Q: What does r2SCAN+U+rVV10 give for CrRuSbO7 (Cmcm)?
A: The calculated smallest direct band-gap energy E_g,dir is 0.59 eV.

Task: estimate the evGW0 result for NaSiBO4 (P63, hexagonal).
Answer: calculated energy band gap 9.56 eV